We ran HSE06 ΔSCF on r2SCAN+rVV10 geometries on a surface Zn atom (bonded to H and 3 O; 1.2 Å below the adsorbate-free surface's top heavy atom) beside reacted trisilylamine (split into H8NSi3 (on O and Zn) and H (on Zn)) on hydroxylated wurtzite ZnO(0001) (5.6 bridging OH/nm²) (at a coverage of 0.92/nm²) (remark: its lab check passed, but had no case like this; the slab has an unscreened polarization field; the slab's own field lowers the top's lines by roughly 0.2 eV against the substrate's; its calibration, in a metal, may not carry over; other products may be lower) and found that its Zn 2p3/2 core-level binding energy (CLBE, from the surface's pre-adsorption vacuum level, aligned to one measured peak) is 1024.02 eV.
When a Zn atom (in C2H5Zn; bonded to C, and to 2 O of the surface) of the adsorbed product of the step O-H* + ZnEt2 → O-ZnEt* + C2H6 on amorphous Al2O3 with 7.2 OH per nm² (coverage 0.90 per nm²) is calculated with HSE06 ΔSCF on r2SCAN+rVV10 geometries (remark: its lab check passed, but had no case like this; one small patch, and a learned potential made the glass; the surface is metastable, as it has a lower form; its calibration, in a metal, may not carry over; the product may have lower forms), the Zn 2p3/2 core-level binding energy (CLBE, from the surface's pre-adsorption vacuum level, aligned to one measured peak) is 1027.75 eV.